Calculated properties

| formula | symmetry | case | method | remark | result | lab value |
|---|---|---|---|---|---|---|
| wurtzite BeO | P63mc | interstitial Ta, in the growth that favours it most, with chemical potentials relative to the elements of 0 eV for Ta | r²SCAN with HSE06 band edges | a lower state may be missing; not checked against measurements | defect formation energy of the 0 charge state for E<sub>F</sub> at the valence band edge 15.77 eV; defect formation energy of the -1 charge state for E<sub>F</sub> at the valence band edge 22.76 eV | - |
| B interstitial diffusion within the plane of the Σ3 (112)[1-10] symmetric tilt GB in CsCl-type RuAl | - | - | RPBE | not checked against measurements | segregation energy referenced to the identical defect in bulk RuAl (negative values favor segregation) -1.28 eV | - |
| alpha-Al<sub>2</sub>O<sub>3</sub> | #167 | interstitial F atom, charge state +1, free-carrier scattering neglected, directionally averaged | PBEsol (partly with r²SCAN force constants) + T-matrix and Boltzmann transport | the same calculation in r2SCAN missed its lab check on dopants that give free carriers; the defect's scattering is probably a little low; may not be converged in the phonon mesh | phononic thermal conductivity at 300 K with 1 × 10¹⁷ defects per cubic centimeter 36.4 W m-1 K-1; κ<sub>ph</sub> (T = 300 K, n<sub>def</sub> = 1 × 10¹⁸ cm⁻³) 36.3 W m-1 K-1; lattice thermal conductivity (LTC) with 1 × 10^19 defects/cm^3 at T = 300 K 35.2 W m-1 K-1; lattice thermal conductivity (LTC) with 1 × 10^20 defects/cm^3 at T = 300 K 27.8 W m-1 K-1; k<sub>L</sub> (300 K, defect conc. 1e21 cm⁻³) 13.8 W m-1 K-1 | - |
| rutile SnO2 | P42/mnm | Sb on Sn's site next to a vacancy of Sn, charge -2, spin 1/2, about C1 symmetry, nucleus: Sn with 6 O at 1.94 to 2.10 Å, 4.73 Å from the atom with the most spin | r²SCAN on HSE06 geometries | not fully relaxed | local spin population from Voronoi analysis 0.000 electrons | - |
| solid Y(C17H29)2(BH4) (C17H29 has SMILES CC(C)(C)c1cc(C(C)(C)C)[c-](C(C)(C)C)c1) | - | molecular crystal, sp. gr. C2/c, Z(primitive) = 2, assumed isotypic with the Tm analogue | rev-vdW-DF2 | - | mean Y–C bond distance 2.681 Å; mean Y–B bond distance 2.660 Å; closest intermolecular H···H contact 2.03 Å; shortest intermolecular boron–hydrogen contact distance 2.81 Å; shortest intermolecular carbon–hydrogen contact distance 2.97 Å | - |
| diamond cubic Si | Fd-3m | Au on Si's site next to Sn on Si's site, charge 0, spin 1/2, about Cs symmetry, nucleus: Si with 3 Si at 2.32 to 2.37 Å and 1 Au at 2.40 Å, with the most spin, mean of 2 alike | DD-PBE0 on HSE06 geometries | - | local spin population from Voronoi analysis 0.173 electrons | - |
| diffusion of C along the Mo(110)–TiN(111) coincidence boundary, TiN being Ti-terminated | - | 14:13 lattice match, 0.8° rotation, strains of 0.2% and -2.7% in TiN | DFT-PBEsol | the same calculation in r2SCAN missed its lab check; an idealized interface | C interstitial migration barrier along [-111] 2.39 eV; C interstitial migration barrier along [1-12] 2.39 eV | - |
| interstitial hydrogen in amorphous indium gallium magnesium oxide (In:Ga:Mg = 1:1:1) | - | q = 0, H–Mg = 2.31 and 2.39 Å, nearest O at 2.13 Å from H | DFT-r2SCAN | a learned potential made the glass | Bader atomic charge of H -0.13 e | - |
| 2H-phase WSe<sub>2</sub> (P63/mmc) with 4.17% Ti-for-W substitution (dopant concentration 6.7×10²⁰ cm⁻³) | - | non-SOC calculation, bulk layered phase, ordered array of charge-neutral dopants, undoped lattice constants from r2SCAN+rVV10 | r²SCAN on r²SCAN+rVV10 geometries | not checked against measurements | total moment μ<sub>tot</sub> per dopant 0.57 μB; local magnetic moment of Ti 0.10 μB; magnetic moment on the neighbours of Ti 0.02 μB | - |
| homogeneous gas-phase protolytic reaction between Al(CH<sub>3</sub>O)<sub>2</sub>F and CH<sub>3</sub>OH producing Al(CH<sub>3</sub>O)<sub>3</sub> and HF | - | - | collision-limit rate theory on PBE0-D3(BJ)//ωB97X-D3(BJ) | the same calculation in ωB97M-V missed its lab check on rates; no saddle was found, and the real rate may be far lower | decadic logarithm of an upper limit on the reaction rate constant in cm³ per molecule per second at 100 °C in the high-pressure limit -17.3; decadic logarithm of an upper limit on the reaction rate constant in cm³ per molecule per second at 200 °C in the high-pressure limit -15.9; decadic logarithm of an upper limit on the reaction rate constant in cm³ per molecule per second at 300 °C in the high-pressure limit -15.0; decadic logarithm of an upper limit on the reaction rate constant in cm³ per molecule per second at 400 °C in the high-pressure limit -14.4 | - |
| elementary step H<sub>2</sub>* → 2H* on Ir(111) with a N precoverage of 5.8 × 10¹⁴ atoms/cm² | - | lateral cell area: 1.03 nm² | RPBE//rev-vdW-DF2 | the saddle is mainly another motion than the bond's breaking | reverse E<sub>a</sub> relative to isolated adsorbed products 0.75 eV; transition-state energy referenced to the vapour-phase reactant 0.16 eV | - |
| a single Hf adatom at a close-packed step of Ta(110) | - | - | transition-state theory on PBEsol | the same calculation in r2SCAN+rVV10 missed its lab check on barriers | per-path rate constant for interlayer hopping down the step at 25 °C 5.7e-16 s⁻¹; per-path rate constant for interlayer hopping down the step at 100 °C 1.9e-10 s⁻¹; per-path rate constant for interlayer hopping down the step at 250 °C 0.00037 s⁻¹; per-path rate constant for interlayer hopping down the step at 400 °C 1.1 s⁻¹ | - |
| anatase TiO<sub>2</sub>(001) ALD starting surface with 4.7 terminal hydroxyls (OH) per nm² | - | reaction O-H* + GaMe3 → O-GaMe2* + CH4 (first ligand exchange), lateral cell area of 1.28 nm² | RPBE//r²SCAN+rVV10 | not checked against measurements | binding energy before reaction (negative if bound) 0.01 eV; E(separated products) − E(separated reactants) -1.08 eV; reaction energy for the lowest-energy site found, between separated reactants and separated products -1.34 eV; ΔE<sub>rxn</sub> from the separated reactants to the adsorbed products, prior to desorption -0.93 eV; desorption energy E<sub>des</sub> (gaseous product) -0.15 eV | - |
| amorphous ternary oxide containing indium and gallium in a mole ratio of 1 to 1 | - | In atom (bonded to 6 O; 3.90 Å from the defect) at an O vacancy (charge +2; the missing O was bonded to 2 In and 1 Ga; nearest metals In at 2.3 Å, In at 2.4 Å, Ga at 3.3 Å, In at 3.4 Å and In at 3.6 Å) | DFT-r2SCAN | such values missed their lab check, which had only other elements; a learned potential made the glass | ¹¹⁵In quadrupole coupling C_Q (eQV_zz/h) -129 MHz; EFG tensor asymmetry 0.73 | - |
| zircon-type ZrSiO<sub>4</sub> | - | Al incorporated on the Si sublattice, charge +1, spin 1, about C2 symmetry, nucleus: Al with 4 O at 1.68 to 1.79 Å, part of the defect, 1.79 Å from the atom with the most spin | DFT-HSE06 | a lower, rearranged state exists; the isotropic part lacks core polarization | smallest-magnitude principal value of the ²⁷Al hyperfine tensor -20.8 MHz; intermediate-magnitude principal value of the ²⁷Al hyperfine tensor -22.6 MHz; largest-magnitude principal component of A(²⁷Al) -24.0 MHz | - |
| Mg replacing Co at the coincident-site interface formed by Si-terminated CoSi<sub>2</sub>(111) and N-terminated WC-type TaN(0001) | - | interfacial solute density of one atom per 0.86 nm², 7:12 surface cells in coincidence at 10.9°, TaN side strained by -2.2% and -2.2% | DFT-r2SCAN | this method missed its lab check; an idealized interface, with no sites tried inside the TaN; may depend strongly on the coverage; a lower structure may exist; the clean interface may be only metastable; the conductor would break within itself first; the fracture surfaces are metastable | Δ(2γ_int) per solute atom in the Rice-Wang model, solute on the CoSi<sub>2</sub> fracture surface (negative = embrittling) 0.67 eV; solute-induced change in the work of separation per unit area, with the solute left on the CoSi<sub>2</sub> fracture surface 0.13 J/m^2 | - |
| CaF<sub>2</sub> | #225 | O incorporated on the F sublattice neighboring O incorporated on the F sublattice, charge 0, D2h symmetry, local vibrational mode: the 3rd highest of 3 | DFT-r2SCAN | may lie within the host's longitudinal optical band | modal KE fraction on the other defect O 0.46; fraction of the mode's kinetic energy on one of the two O atoms of the defect 0.42; squared amplitude of the normalized mass-weighted eigenvector on a Ca atom 2.24 Å from the defect O 0.02; squared amplitude of the normalized mass-weighted eigenvector on a Ca atom 2.25 Å from the defect O 0.02; angle between ⟨110⟩ and the displacement of the other of the two O atoms in the defect 0 ° | - |
| CHCHCCCHCHCCH_ads on rhodium (100) | - | - | rev-vdW-DF2 | this method missed its lab check | E<sub>f</sub> (vs. CH<sub>4</sub>(g), H<sub>2</sub>(g)) 6.97 eV | - |
| β-Ga<sub>2</sub>O<sub>3</sub> | #12 | Se incorporated on the O sublattice, at the O site with 4 Ga neighbors (average distance 2.01 Å), spin moment 0 μB in the +6 charge state and 1 μB in the +5 charge state | DFT-HSE06 | it has rearranged away from the named sites; one charge is never the lowest (negative U); an unsure charge correction | mass-weighted displacement ΔQ between charge states +6 and +5 3.75 amu^½ Å; maximum atomic displacement between charge states +6 and +5 0.29 Å | - |
| monoclinic ZrO2 | P21/c | F on O's site next to Ga on Zr's site, charge 0, on the O site with 3 Zr at 2.05 to 2.16 Å, atom: Zr with 6 O at 2.04 to 2.25 Å and 1 F at 2.19 Å, 2.2 Å from the defect | r²SCAN ΔSCF | such values missed their lab check, which had only other elements | Zr 3d core-level shift relative to the perfect crystal 0.28 eV; Zr 3d BE shift due to initial-state effects, relative to the perfect lattice 0.26 eV; final-state relaxation contribution to the Zr 3d BE shift from the perfect-lattice value 0.02 eV | - |
| attack of two HF on the Si–O bond of Si(NH<sub>2</sub>)<sub>2</sub>(OH)–OSiH<sub>3</sub> (SiON cluster model) in water | - | with 3 extra water molecules treated explicitly, 1 mol L⁻¹ preassembled etchant, via an associative pathway | PBE0-D3(BJ)/SMD//B3LYP-D4 | this method missed its lab check | Gibbs free energy of association of the separated reactants into the reactant complex at 25 °C -14.3 kJ/mol; G(TS1) − G(separated reactants) for Si–F bond formation with H transfer at 25 °C 14.0 kJ/mol; relative free energy ΔG of the adduct IM1 at 25 °C (separated reactants taken as zero) -42.5 kJ/mol; Gibbs free energy of TS2 (2 H transfers) relative to the separated reactants at 25 °C -36.2 kJ/mol; second-intermediate free energy referenced to the free reactants (adduct, 25 °C) -69.3 kJ/mol; Gibbs free energy change from the separate reactants to transition state 3 (forming the Si–O bond and transferring H) at 25 °C -22.4 kJ/mol | - |
| HfO<sub>2</sub> | #29 | interstitial H atom neighboring Ti incorporated on the Hf sublattice, charge +2, spin 1/2, about C1 symmetry, nucleus: O with 1 Ti at 1.89 Å and 2 Hf at 2.23 to 2.55 Å, 2.23 Å from the atom with the most spin | DFT-HSE06 | the electron may be partly the host's own | ¹⁷O principal hyperfine coupling constant (smallest in magnitude) 20.5 MHz; principal component of A(¹⁷O) with the second-largest magnitude 21.1 MHz; oxygen-17 hyperfine interaction tensor eigenvalue farthest from zero -197 MHz; core-polarization contribution to the ¹⁷O isotropic hyperfine coupling constant 63.8 MHz | - |
| surface reaction SiH<sub>3</sub>SiH<sub>2</sub>(a) → SiH<sub>3</sub>(a) + SiH<sub>2</sub>(a) on NiSi(010) terminated by both Ni and Si atoms (cell with b < a < c) | - | - | r²SCAN+rVV10//rev-vdW-DF2 | the same calculation in rev-vdW-DF2 missed its lab check; further bonds break past the saddle | activation barrier relative to the adsorbed reactant 0.32 eV | - |
| gaseous ReO3F | - | name: fluorotrioxorhenium | binary-encounter-Bethe (BEB) theory on G0W0 levels//ωB97X-D3(BJ) | not checked against measurements | total ionization cross section at an incident electron energy of 200 eV 8.46 Å²; total ionization cross section at an incident electron energy of 500 eV 5.44 Å²; total ionization cross section at an incident electron energy of 1000 eV 3.42 Å² | - |
| clean TiN(100) surface | - | Hf atom (in C4H12HfN2; bonded to 2 N, and to N of the surface) of the adsorbed product of the step Hf(NMe2)3* → Hf(NMe2)2* + NMe2* (earlier: Hf(NMe2)4 dissociates at its bond to NMe2), adsorbed at an areal density of 0.86/nm² | r²SCAN ΔSCF on r²SCAN+rVV10 geometries | not checked against measurements; the program warned about the relaxation's electronic state; the product may have lower forms; less sure for a transition metal in a compound | ΔBE(Hf 4f7/2) + Φ(adsorbate-free surface), relative to Hf coordinated to 4 N in gaseous Hf(NMe2)4 -2.70 eV; initial-state part of the Hf 4f7/2 shift (relative to Hf bonded to 4 N in gaseous Hf(NMe2)4, after adding the adsorbate-free surface's work function) 0.00 eV; final-state (screening) part of the Hf 4f7/2 shift (relative to Hf bonded to 4 N in gaseous Hf(NMe2)4, after adding the adsorbate-free surface's work function) -2.70 eV | - |
| ZrI<sub>4</sub> adsorbed on the ZrAl<sub>3</sub>(110) surface, D0₂₃ structure, Al-terminated | - | - | r²SCAN+rVV10//rev-vdW-DF2 | the same calculation in rev-vdW-DF2 missed its lab check on binding energies | harmonic Gibbs free energy of adsorption at 10 Pa and 200 °C -1.46 eV; harmonic Gibbs free energy of adsorption at 10 Pa and 300 °C -1.18 eV; harmonic Gibbs free energy of adsorption at 10 Pa and 400 °C -0.90 eV | - |
| CdTe | - | Ni incorporated on the Cd sublattice | r²SCAN+rVV10 with HSE06 band edges | spin-orbit coupling matters here, and is left out; less sure for a partly filled d or f shell; this method missed its lab check | (-/0) acceptor level above the valence band 1.16 eV; (-/0) acceptor level below the conduction band 0.42 eV | CdTe (F-43m): defect level below the conduction band 0.92 eV (for Ni, deep acceptor, Cd site) |
| SiH<sub>2</sub>I<sub>2</sub>(ads) → SiHI<sub>2</sub>(ads) + H(ads) over I-precovered (5.1 per nm²) Ru/Si-terminated RuSi(110) of the CsCl type | - | lateral cell area: 0.97 nm² | r²SCAN+rVV10//rev-vdW-DF2 | the same calculation in rev-vdW-DF2 missed its lab check on clean surfaces' barriers; it binds differently on the clean surface; the clean surface's value is doubtful | difference in gas-referenced transition-state energy between the covered and clean surfaces (covered − clean) 1.83 eV | - |
| amorphous In-Zn oxide (In:Zn = 1:1) | - | Zn atom (neighbours O at 1.95, 2.02 and 2.02 Å; H at 1.60 Å; nearest metal Zn at 2.77 Å; 1.6 Å from the defect) at an O vacancy holding one H (charge +1; as H on metal; the missing O was bonded to 1 In and 2 Zn; nearest metals Zn at 1.8 Å, Zn at 1.9 Å, In at 2.4 Å, In at 3.4 Å and Zn at 3.5 Å) | DFT-r2SCAN | such values missed their lab check; a learned potential made the glass | ⁶⁷Zn NMR quadrupolar coupling parameter C_Q -16.9 MHz; EFG tensor asymmetry 0.16 | - |
| a-InGaZnO (In:Ga:Zn = 1:3:6) | - | In atom (with a share of the trapped electrons; neighbours O at 2.14, 2.18 and 2.23 Å; nearest metal Ga at 2.65 Å; 2.83 Å from the defect) at interstitial H (charge -1; as a hydroxyl; nearest metals Zn at 2.6 Å, Zn at 2.6 Å, Zn at 2.6 Å, Ga at 2.7 Å and Zn at 2.7 Å) | r²SCAN ΔSCF | not checked against measurements; a learned potential made the glass; metals trap two of the electrons, and in HSE06 such forms are almost never as stable as charge +1; includes a lasting rearrangement of the glass; without the cell's charged background, about 0.2 eV higher per unit of positive charge | XPS chemical shift ΔE<sub>b</sub> of the In 3d level relative to its mean in the defect-free film -0.14 eV | - |
| beta-Si<sub>3</sub>N<sub>4</sub> | - | O incorporated on the N sublattice neighboring B incorporated on the Si sublattice, N site with Si coordination number 3 and average bond distance 1.74 Å, supercell moment 1 μB for charge -1, 0 μB for charge -2, metastable atomic arrangement for charge -2 | DD-r²SCAN | one charge is never the lowest (negative U); the pair isn't bound at some charges | (2-/-) double acceptor level above the valence band 5.96 eV; (2-/-) double acceptor level below the conduction band 0.99 eV | - |
| reactant complex of the gas-phase protolysis Ir(Me-amd)(CO)2 + HCl → IrCl(CO)2 + HMe-amd | - | singlet; HMe-amd: N,N'-dimethylacetamidine, Me-amd: N,N'-dimethylacetamidinate | PBE0-D3(BJ)//ωB97X-D3(BJ) | not checked against measurements | enthalpy relative to the separated reactants at 298 K -37.3 kJ/mol | - |